1. Lu2ZrO5 in Cmcm: r²SCAN crystallographic density D_x 7.24 g/cm^3, signed distance to the hull of all other phases (positive above) 37 meV per atom, cohesive energy of the solid 7.36 eV atom⁻¹
2. B2C2N in R-3m: r²SCAN crystallographic density D_x 3.23 g/cm^3, signed distance to the hull of all other phases (positive above) 236 meV per atom, cohesive energy of the solid 6.83 eV atom⁻¹, DOS(E_F) 0.13 per eV per atom
3. Li8U3N8 in I-4m2: r²SCAN mean atomic volume 13.7 Å³/atom
4. Gd2S3 in I-42d: r2SCAN+rVV10 crystallographic density D_x 6.22 g/cm^3, signed distance to the hull of all other phases (positive above) 26 meV per atom, cohesive energy of the solid 5.93 eV atom⁻¹ [observed: Gd2S3 (orthorhombic, Pnma): density = 6.175 g/cm³]
5. VSbO4 in P-42_1m: r2SCAN+U mean atomic volume 11.0 Å³/atom
6. RbTlTe2 in I-4m2: r²SCAN formation energy -0.63 eV atom⁻¹
7. LiMgAu in Pnma: r²SCAN formation energy -0.47 eV atom⁻¹
8. Bi2O3 in Fd-3m: r²SCAN crystallographic density D_x 8.54 g/cm^3, signed distance to the hull of all other phases (positive above) 36 meV per atom, cohesive energy of the solid 3.86 eV atom⁻¹ [observed: Bi2O3 (monoclinic, P21/c): cohesive energy = 3.573 eV per atom (0 K); Bi2O3 (α (bismite), P21/c): density = 9.371 g/cm³ (298 K, X-ray density)]